{"compound": "intermetallic Nb14MoRu", "space_group": "Cmmm, orthorhombic", "method": "r2SCAN meta-GGA", "σ_abs/V for a small spherical nanoparticle in water at λ = 400–700 nm [μm²/μm³]": 12, "σ_abs/V for a small spherical nanoparticle in water at λ = 700–1350 nm [μm²/μm³]": 3.8}
{"compound": "triiron aluminide (Fe3Al)", "space_group": "P6_3/mmc, hexagonal", "method": "r2SCAN meta-GGA", "σ_abs/V for a small spherical nanoparticle in water at λ = 400–700 nm [μm²/μm³]": 15, "σ_abs/V for a small spherical nanoparticle in water at λ = 700–1350 nm [μm²/μm³]": 4.5}
{"compound": "ScNb2Pt9", "space_group": "P4/mmm", "method": "r2SCAN meta-GGA", "σ_abs/V for a small spherical nanoparticle in water at λ = 400–700 nm [μm²/μm³]": 6.5, "σ_abs/V for a small spherical nanoparticle in water at λ = 700–1350 nm [μm²/μm³]": 2.7}
{"compound": "Ca3RhCu", "space_group": "Pmmn", "method": "r2SCAN meta-GGA", "σ_abs/V for a small spherical nanoparticle in water at λ = 400–700 nm [μm²/μm³]": 26, "σ_abs/V for a small spherical nanoparticle in water at λ = 700–1350 nm [μm²/μm³]": 7.3}